Simulation summary

Within r²SCAN, Ra₂LaBiO₆ in C2/m is found to have a formation enthalpy of -2.55 eV/atom.
Within r2SCAN+rVV10, CsN3 in R-3m is found to have a formation enthalpy of -0.20 eV/atom. Experimentally, CsN3 (I4/mcm) has a formation enthalpy of -9.92 kJ/mol.